r²SCAN+D3(BJ) gives β-white phosphorus (P = 0.5 GPa) a first-shell P bond distance (max.) of 2.195 angstrom and a volumetric strain of -4.281 %.
r2SCAN predicts that orthorhombic Cu2NiP4PtSr4 (space group Imm2, orthorhombic) (-1% (001) biaxial strain) has a first-shell P bond distance (max.) of 2.450 angstrom and an ε_⊥ (normal to the (001) plane) of 0.637 %.
r2SCAN predicts that orthorhombic BGa2N2P (space group Imm2, orthorhombic) (+2% strain applied along the [001] axis) has a first-shell P bond distance (max.) of 1.995 angstrom and a mean ε_trans of -0.548 %.
r2SCAN gives β-tungsten diphosphide (+2% (001) biaxial strain) a first-shell P bond distance (max.) of 2.167 angstrom and an ε_⊥ (normal to the (001) plane) of -1.254 %.
r2SCAN gives monoclinic AsIn4NPSb (space group Cm, monoclinic) (+0.75% strain applied along the [010] axis) a first-shell P bond distance (max.) of 2.594 angstrom and a mean ε_trans of -0.210 %.
r2SCAN predicts that Nb4AsP3 (space group Pmm2) (-3% biaxial strain in the (001) plane) has a first-shell P bond distance (max.) of 2.531 angstrom and an ε_⊥ (normal to the (001) plane) of 3.060 %.
HSE06 gives monoclinic GeKMg3P4Rb (space group P2, monoclinic) (-2.4% strain applied along the [001] axis) a first-shell P bond distance (max.) of 2.674 angstrom and a mean ε_trans of 0.610 %.
r2SCAN gives orthorhombic NiP3Si2 (space group Imm2, orthorhombic) a first-shell P bond distance (max.) of 2.275 angstrom.
r2SCAN predicts that monoclinic AlGa3N3P (space group Pm, monoclinic) (+0.8% strain applied along the [100] axis) has a first-shell P bond distance (max.) of 2.282 angstrom and a mean ε_trans of -0.158 %.
r2SCAN gives GaAl3N3P (space group Cm) (-3% biaxial strain in the (010) plane) a first-shell P bond distance (max.) of 2.209 angstrom and an ε_⊥ (normal to the (010) plane) of 2.158 %.
r2SCAN predicts that orthorhombic AsB4P2Sb (space group Pmm2, orthorhombic) (P = 10 GPa) has a first-shell P bond distance (max.) of 1.977 angstrom and a volumetric strain of -6.014 %.
HSE06 predicts that 2-manganese tetraphosphide (space group P-1, triclinic) (-1% (010) biaxial strain) has a first-shell P bond distance (max.) of 2.327 angstrom and an ε_⊥ (normal to the (010) plane) of 0.297 %.
HSE06 gives In2Al3GaAs4P2 (space group Cm) (at 1 GPa) a first-shell P bond distance (max.) of 2.547 angstrom and a volumetric strain of -1.335 %.
HSE06 gives orthorhombic ordered In0.25Ga0.75P0.25Sb0.5As0.25 (space group Pmm2, orthorhombic) (-2% strain applied along the [001] axis) a first-shell P bond distance (max.) of 2.560 angstrom and a mean ε_trans of 0.645 %.
HSE06 predicts that CoPS (space group Pmn21) has a first-shell P bond distance (max.) of 2.228 angstrom.
r2SCAN gives monoclinic ordered InP0.4As0.4Sb0.2 (space group Cm, monoclinic) (+0.8% strain applied along the [100] axis) a first-shell P bond distance (max.) of 2.595 angstrom and a mean ε_trans of -0.187 %.
r2SCAN predicts that monoclinic As2PSc6Se3 (space group C2/m, monoclinic) (+1.2% strain applied along the [100] axis) has a first-shell P bond distance (max.) of 2.711 angstrom and a mean ε_trans of -0.269 %.